DFT results

We ran r2SCAN meta-GGA on a neutral Pd antisite on the Mn site (PdMn) in L12 MnPd3 (space group Pm-3m) (supercell of 32 atoms) and found that its density of states within about 0.4 eV of the Fermi level is 0.739 states/eV per atom and its largest spin moment on one atom is 4.333 μB.
We ran r2SCAN meta-GGA on Nb-site Ti (TiNb) in PdNb2S6 (space group C2/m) (1-in-6 replacement) and found that its density of states within about 0.4 eV of the Fermi level is 0.177 states/eV per atom.
When B substituting for Si (site 10 of 10) in Sn2Si5 (space group P1) (1 in 20) is calculated with DFT (PBEsol), the density of states within about 0.4 eV of the Fermi level is 0.112 states/eV per atom.
We ran BEEF-vdW on Ag3Cu3Al (space group R3m) and found that its density of states within about 0.4 eV of the Fermi level is 0.275 states/eV per atom.